{"formula": "ZrHfAl4C5", "sg": "R3m, #160", "case": "neutral aluminum vacancy (site 2 of 4), 33-atom cell", "xc": "DFT-PBE", "density of states within about 0.4 eV of the Fermi level [states/eV per atom]": 0.271}
{"formula": "bcc Nb(311) surface", "case": "5.0 Å film", "xc": "DFT-PBEsol", "mean distance to the nearest neighbour [Å]": 2.553, "distance between the film's outermost nuclei [Å]": 3.797, "shortest distance between two atoms [Å]": 2.446}
{"formula": "diamond cubic Si(001) surface", "case": "10.9 Å film, hydrogen-capped", "xc": "DFT-PBE", "surface energy relative to the bulk and H2 molecules [J/m²]": 0.470}
{"formula": "C", "case": "Si substituting for C in a sheet, 3.12% Si", "xc": "DFT-PBE", "height between the outermost atoms [Å]": 1.308, "mean distance from the doped site to its 3 nearest neighbours [Å]": 1.769, "change in area per atom [%]": 1.470}
{"formula": "HfCeN2(110) surface", "sg": "P4/mmm, #123", "case": "9.5 Å film", "xc": "DFT-PBEsol", "mean distance to the nearest neighbour [Å]": 2.266, "distance between the film's outermost nuclei [Å]": 7.384, "shortest distance between two atoms [Å]": 2.083}
{"formula": "LaNaO2(110) surface", "sg": "I41/amd, #141", "case": "8.5 Å film", "xc": "DFT-PBE", "calculated band gap [eV]": 1.7}
{"formula": "CuPd2Li", "sg": "Fm-3m, #225", "case": "iron substituting for palladium, 1 in 16", "xc": "r2SCAN+rVV10", "remark": "doubtful: it includes the strain energy of another functional's geometry", "substitution energy [eV]": 1.0}
{"formula": "wurtzite InAs", "sg": "P63mc", "case": "(11-20) surface, 6.4 Å film", "xc": "DFT-PBE", "ionization energy [eV]": 5.1, "expt.": "InAs (F-43m): ionisation energy 5.42 eV"}
{"formula": "NiRuSi2", "sg": "P4/mmm, #123", "xc": "PET-OMat-S (machine-learned potential)", "formation energy [eV/atom]": -0.4}
{"formula": "1T-TiSe2", "case": "isolated sheet, 2 layers", "xc": "DFT (LDA)", "cleavage energy [J/m2]": 0.3}
{"formula": "Al4Eu", "sg": "I4/mmm, #139", "xc": "DFT-PBE", "volume [Å³/atom]": 21}
{"formula": "LiBiCl4", "sg": "C2/m", "case": "sheet, 2 layers", "xc": "PBE+D3(BJ)", "electron affinity [eV]": 4.6}
{"formula": "BiAgBa(11-20) surface", "sg": "P63/mmc, #194", "case": "7.4 Å film", "xc": "DFT-r2SCAN", "ionization energy [eV]": 3.7}
{"formula": "Mn3Fe3SbP2", "sg": "P-6", "xc": "revTPSS", "density of states within about 0.4 eV of the Fermi level [states/eV per atom]": 0.523, "spin polarisation near the Fermi level [%]": -34.39, "largest spin moment on one atom [μB]": 2.959}
{"formula": "HfO2", "sg": "Pbca", "case": "(001) surface, 15.3 Å film", "xc": "rSCAN", "ionization energy [eV]": 7.6}
{"formula": "NbYO4", "sg": "P2/c, #13", "case": "neutral yttrium vacancy, 24-atom cell", "xc": "DFT-r2SCAN", "net spin moment of the cell [μB]": 3, "largest spin moment on one atom [μB]": 0.465}
{"formula": "ordered PtGe0.5Si0.5(010) surface", "sg": "Pmc21, #26", "case": "12.2 Å film", "xc": "DFT-PBE", "mean distance to the nearest neighbour [Å]": 2.423, "distance between the film's outermost nuclei [Å]": 10.73, "shortest distance between two atoms [Å]": 2.344}
{"formula": "ordered Ge0.75Si0.25(10-10) surface", "sg": "P63mc, #186", "case": "3.5 Å film, hydrogen-capped", "xc": "DFT-PBE", "ionization energy [eV]": 4.9}
{"formula": "SnS(110) surface", "sg": "Pnma, #62", "case": "9.4 Å film", "xc": "DFT-PBEsol", "calculated smallest direct gap [eV]": 0.675, "expt.": "bulk SnS (orthorhombic, Pnma): smallest direct gap 1.3 eV (approximate)"}
{"formula": "ordered In0.5Al0.5N", "case": "film, in (11-20) orientation,, about 8 Å thick (on the ordered crystal's own axes)", "xc": "DFT-r2SCAN", "electron affinity [eV]": 4.1}
{"formula": "MnSSe", "sg": "P2/m, #10", "xc": "rev-vdW-DF2", "volume [Å³/atom]": 18}
{"formula": "TaLaBa2O6", "sg": "C2/m, #12", "case": "neutral lanthanum-on-barium antisite defect, 30-atom cell, from the pure elements", "xc": "DFT-PBEsol", "formation energy [eV]": 0.6}
{"formula": "alpha-SnO", "sg": "P4/nmm, #129", "case": "isolated sheet, 5 layers", "xc": "PBE+D3(BJ)", "ionization energy [eV]": 4.2, "expt.": "SnO (P4/nmm): ionisation energy 4.65 eV (film, p-type, measured in air, photoelectron spectroscopy in air)"}
{"formula": "Pd2SrAs2", "sg": "P2/m, #10", "xc": "optB88-vdW", "density of states within about 0.4 eV of the Fermi level [states/eV per atom]": 0.383}